crystal  system  theory  remark  result
InGaZnO4 (R3m) with Si on 6.25% of the In sites (7.7×10²⁰ cm⁻³)  crystal with Ga and Zn in separate layers, periodic array of neutral dopants, at the undoped r2SCAN lattice, no spin-orbit coupling  r²SCAN  not checked against measurements  M<sub>rms</sub>·V<sub>cell</sub> for dopant scattering of electrons (q = 0.60 Å⁻¹, states 1.09 eV from E<sub>c</sub>) 22 eV Å³
InGaZnO4 (R3m) with Ge on 25% of the Ga sites (3.1×10²¹ cm⁻³)  crystal with Ga and Zn in separate layers, periodic array of neutral dopants, at the undoped r2SCAN lattice, no spin-orbit coupling  LAK on r2SCAN geometries  not checked against measurements  M<sub>rms</sub>·V<sub>cell</sub> for dopant scattering of electrons (q = 1.12 Å⁻¹, states 2.69 eV from E<sub>c</sub>) 59 eV Å³
Ge-doped InGaZnO<sub>4</sub> (R3m, 11.1% of Ga sites substituted, 1.4×10²¹ cm⁻³)  Ga and Zn on separate crystal planes, periodically arranged neutral dopants, cell fixed to the undoped r2SCAN one, spin-orbit interaction omitted  HSE06 on r2SCAN geometries  not checked against measurements  M<sub>rms</sub>·V<sub>cell</sub> for dopant scattering of electrons (q = 0.73 Å⁻¹, states 1.51 eV from E<sub>c</sub>) 59 eV Å³
Ia-3 In<sub>2</sub>O<sub>3</sub> with 9.5×10²⁰ Sn atoms/cm³ occupying 3.12% of the In positions  neutral dopant in a periodic supercell, site coordinated by 6 O, undoped r2SCAN lattice parameters, site symmetry -3, without SOC  r²SCAN  not checked against measurements; another form is close in energy, and other methods may prefer it  M<sub>rms</sub>·V<sub>cell</sub> for dopant scattering of electrons (q = 0.62 Å⁻¹, states 1.21 eV from E<sub>c</sub>) 47 eV Å³
bulk Ge (Fd-3m) containing Bi_Ge defects at a site fraction of 1.56% (6.8×10²⁰ cm⁻³)  periodic neutral impurities, r2SCAN lattice of the undoped host, spin-orbit coupling neglected, conduction band minimum taken at the L point  LAK on r2SCAN geometries  not checked against measurements  M<sub>rms</sub>·V<sub>cell</sub> for dopant scattering of electrons (q = 0.96 Å⁻¹, states 0.02 eV from E<sub>c</sub>) 36 eV Å³
F-43m SiGe host with carbon incorporated at 3.7% of the silicon lattice positions (8.7×10²⁰ cm⁻³)  ordered alloy, neutral dopants in a periodic supercell, undoped r2SCAN lattice parameters, without SOC  TASK on r2SCAN geometries  not checked against measurements  M<sub>rms</sub>·V<sub>cell</sub> for dopant scattering of electrons (q = 1.07 Å⁻¹, states 0.12 eV from E<sub>c</sub>) 28 eV Å³
GaN:Si (P6₃mc) with [Si] = 6.1×10²⁰ cm⁻³ (1.39% of Ga sites)  periodic neutral impurities, r2SCAN lattice of the undoped host, spin-orbit coupling neglected  r²SCAN  not checked against measurements  M<sub>rms</sub>·V<sub>cell</sub> for dopant scattering of electrons (q = 0.40 Å⁻¹, states 0.65 eV from E<sub>c</sub>) 53 eV Å³
P63mc ZnO containing 1.2×10²¹ cm⁻³ of Ca_Zn substitutional defects (2.78% of Zn sites)  periodic neutral impurities, r2SCAN lattice of the undoped host, spin-orbit coupling neglected  LAK on r2SCAN geometries  not checked against measurements  M<sub>rms</sub>·V<sub>cell</sub> for dopant scattering of electrons (q = 0.60 Å⁻¹, states 1.05 eV from E<sub>c</sub>) 43 eV Å³